Simulation summary

Compound; Symmetry; Case; Method; Remark; Result; experimental value
zinc-blende cadmium selenide (110); #216; 6.6 Å film; WC; -; valence band maximum below the vacuum level 5.69 eV; CdSe (phase not stated): ionisation energy 6.62 eV (single crystal, (110) face, 1x1 surface)
BeAu; #198; point defect Be_{Au}×, 32-atom cell, Be-rich; PBE; doubtful: it includes the strain energy of another functional's geometry; ΔEf 0.33 eV; -
Zn₃Sc; #194; -; AM05; -; density of states within about 0.2 eV of the Fermi energy 0.498 states/eV per atom; -
PdPtSi₄ (112̄0); #166; 6.5 Å film; PBE; -; specific surface energy 0.83 J m⁻²; -
WNbS₂Te₂; #156; point defect Ta_{Nb}, 25% Ta; r2SCAN; doubtful: the cells may differ in a second way, such as a distortion that only some of them made, so their differences needn't come from the stated change; density of states within about 0.4 eV of the Fermi energy 0.382 states/eV per atom; -
CSi3; P2/m; -; PBE; -; "density ρ 2.637 g cm⁻³; mean NN distance 1.959 Å; length of lattice vector a 5.841 Å; cell length b 3.408 Å; lattice parameter c 6.092 Å; β (conventional cell) 91.73 deg"; -
AlInN2; R3m; -; HSE06@PBE; -; calculated bandgap energy 1.91 eV; Al0.5In0.5N (alloy, wurtzite, P63mc): optical gap 2.56 eV (film, sputtered on sapphire, degenerate n-type 10^20-10^21 cm-3, Burstein-Moss shifted)
HfZrS4; C2/m; sheet, 3 layers; PBE+D3(BJ); -; cleavage energy 0.42 J m⁻²; -
CoNiO4; P2/m; -; PBE+D3(BJ); -; total magnetic moment per atom 0.17 μB/atom; -
Ta2RuCo; P4/mmm; -; PBEsol; "not the ground state; without LO-TO splitting"; highest-frequency Γ mode without LO–TO splitting 167 cm-1; -
WTeO₆ (101̄0); #148; 7.3 Å film; r2SCAN; -; calculated bandgap energy 1.39 eV; -
Zr2Ga; I4/mcm; -; r2SCAN; -; "length of lattice vector a 6.705 Å; lattice parameter c 5.432 Å"; a = 6.712, c = 5.443 Å (CuAl2 type)
Bi₂MnSe₂Te₂; #1; point defect S_{Se} (next to 3 Bi), 1 in 8; PBE+D3(BJ); -; substitution energy E_sub -0.12 eV; -
ε-titanium dihydride (101); #139; 5.0 Å film; PBE; -; vacuum work function 4.13 eV; -
ReTe2; Pa-3; Bi substituting for Te, 12.5% Bi; optB88-vdW; -; density of states within about 0.4 eV of the Fermi energy 0.901 states/eV per atom; -
WGeSi; C2/m; (001) surface, 18.3 Å film; PBE; -; vacuum work function 4.81 eV; -
Fe4Co3Ni; P4/mmm; Cu substituting for Co (site 1 of 2), 8.33% Cu; PBE; -; "length of lattice vector a 2.875 Å; lattice parameter c 11.18 Å; mean dopant–neighbour distance over the 8 closest atoms 2.490 Å; change in cell volume per atom 0.369 %"; -
AlRu₂Nb; #123; -; PBE; without LO-TO splitting; highest-frequency Γ mode without LO–TO splitting 360 cm-1; -
marcasite iron ditelluride (010); -; 12.5 Å film; PBE; doubtful; density of states at the Fermi level 0.571 states/eV per atom; -
PtNa₂ (101̄0); #194; 16.9 Å film; rev-vdW-DF2; doubtful: it includes the strain energy of another functional's geometry; specific surface energy 0.62 J m⁻²; -
IrPtSi2; Pmn21; (100) surface, 3.5 Å film; PET-MAD-S 1.6 (machine-learned potential); -; specific surface energy 1.48 J m⁻²; -
MoW₃S₄Se₄; #25; -; HSE06; -; "calculated maximum bandgap in the neighbourhood of the Fermi energy 1.270 eV; calculated occupied-unoccupied gap 1.270 eV"; -
Pb₃La₅; #193; point defect Al_{Pb}, 1 in 12; r2SCAN; -; substitution energy E_sub 1.39 eV; -
Co9S8; I4/mmm; Cu substituting for Co (6-fold site), 1 in 18; r2SCAN; -; density of states within about 0.4 eV of the Fermi energy 0.505 states/eV per atom; -